Simulation summary

Calculations on As on S's site in ZrP2S6 [P42/m] (site 4j at 0.18 0.84 0, in the growth that favours it most) with r2SCAN with HSE06 band edges yield a midgap formation energy of 1.44 eV.
With r2SCAN+rVV10 with HSE06 band edges, we obtain for Li_i in AlICl6 [#4] (in equilibrium with the competing phases the host would decompose into) (remark: further charges may be stable) a midgap formation energy of 1.30 eV.
With r2SCAN with HSE06 band edges, we obtain for B_Si in 15R-SiC (3a site (0, 0, 0.53), most favorable growth conditions for the defect) (remark: further charges may be stable) a midgap formation energy of 1.54 eV.
With r2SCAN with HSE06 band edges, we obtain for Ca_La in LaHPo [#187] (defect formation energy minimized over growth conditions) (remark: further charges may be stable) a midgap formation energy of 1.63 eV.